First-principles data

We ran SevenNet-l3i5 (machine-learned potential) on a tantalum-on-calcium substitution (site 3 of 3) in SrCa$_{3}$Cu$_{4}$ in #156 (substituted fraction x = 1/12) and found that its substitutional energy is 2.82 eV.
When PtNi$_{2}$Si$_{3}$ in #160 is calculated with LAK, the mean density of states in a window of roughly ±0.4 eV centred on E$_{F}$ is 0.389 states/eV per atom.
We ran r²SCAN+rVV10 on the (001) Zr$_{2}$CoGe surface in #11 (20.6 Å thick layer) and found that its workfunction is 2.94 eV.
We ran TM on the (100) Ca$_{2}$Au$_{2}$Cu surface in #71 (4.2 Å thick layer) (remark: doubtful) and found that its mean density of states in a window of roughly ±0.2 eV centred on E$_{F}$ is 0.447 states/eV per atom.
We ran LDA on a two-dimensional (2D) nanosheet of Sb$_{3}$Se$_{4}$ in #166 (2-layer-thick film) and found that its cleaving energy is 0.33 J m-2.
When the (11$\bar{2}$0) BeZn$_{2}$Te$_{3}$ surface in #156 (4.2 Å thick layer) is calculated with MACE-MPA-0 (machine-learned potential), the surface energy is 0.18 J m-2.
We ran LDA on Li$_{2}$CaAg$_{2}$P$_{2}$ in #166 (remark: doubtful: it includes the strain energy of another functional's geometry) and found that its ΔE$_{f}$ is -0.66 eV atom⁻¹.
When Ti2C in P-3m1 is calculated with vdW-DF3-opt2, the mean density of states in a window of roughly ±0.2 eV centred on E$_{F}$ is 0.798 states/eV per atom and the Fermi-surface average of v$_{F}$ is 2.400 10⁵ m/s.